First-principles data

[r2SCAN+rVV10] RhIn6Bi2 (P-62m): ρλ along the worst axis = 16.5 ×10⁻¹⁶ Ω m²
[r2SCAN] Mn3CrNb2 (R-3m, #166): real dielectric function ε1(633 nm) = 3.5, imaginary part of the dielectric function at 633 nm = 31
[r2SCAN] AlPt6Zr (P4/mmm, #123): bulk modulus B0 = 242 GPa
[HSE06] Ba2CN2Cl2 (C2/m, #12): computed minimum direct band gap = 5.38 eV, computed band gap including spin-orbit coupling = 5.19 eV
[r2SCAN] ZnPt3La3 (Cmcm, #63): shortest Pt–Zn bond length = 2.63 Å, shortest La–Pt bond length = 2.98 Å
[r2SCAN] SnCo3N (Fd-3m, #227): average volume of cobalt atoms by Bader partitioning = 11.2 Å^3, average volume of tin atoms by Bader partitioning = 20.4 Å^3, average volume of nitrogen atoms by Bader partitioning = 7.9 Å^3
[r2SCAN] FeRh4PdGa2 (P4/mmm): ρλ along the worst axis = 21.3 ×10⁻¹⁶ Ω m², spin polarisation of the current = 59 %
[r2SCAN] In3CuCa (I4mm, #107): ε2^inter(0.5 eV) = 23, ε2^inter(0.75 eV) = 21, ε2^inter(1 eV) = 16, ε2^inter(1.25 eV) = 15, ε2^inter(1.5 eV) = 19, ε2^inter(2 eV) = 24
[r2SCAN] HfCeCa2P4 (P2/m, #10): computed minimum direct band gap = 0.34 eV, computed band gap including spin-orbit coupling = 0.33 eV
[r2SCAN] AlNi5Y12 (Immm, #71): small-sphere absorption in water over the 400–700 nm range = 18 μm²/μm³, small-sphere absorption in water over the 700–1350 nm range = 5.2 μm²/μm³
[r2SCAN] Nb5Pt3 (Cmmm): lightness in the CIE L*a*b* color space = 82, colour parameter a* = 0.00, CIE b* = 3, colour coordinate C* (CIELAB) = 3
[r2SCAN] IrLaSi (P63/mmc, #194), 193Ir Mössbauer spectrum: chemical isomer shift of Ir relative to iridium metal = 1.39 mm/s